Computed values

At the transition-state theory on HSE06-D3(BJ)//r2SCAN+rVV10 with a ωB97M-V cluster correction level, the reaction N-H* + BCl3 → N-BCl2* + HCl (first ligand exchange) on Si(100)-(2×1), with one NH2 and one H on each dimer, and every NH2 on the same side of the row (1.18 nm² cell) (remark: r2SCAN+rVV10 missed its lab check on barriers; the products lie above the transition state) shows a log_10 k(100 °C) for barrier crossing by the adsorbed reactant (k in s⁻¹) of 7.3, a log_10 k(200 °C) for barrier crossing by the adsorbed reactant (k in s⁻¹) of 8.4, a log_10 k(300 °C) for barrier crossing by the adsorbed reactant (k in s⁻¹) of 9.1 and a log_10 k(400 °C) for barrier crossing by the adsorbed reactant (k in s⁻¹) of 9.6.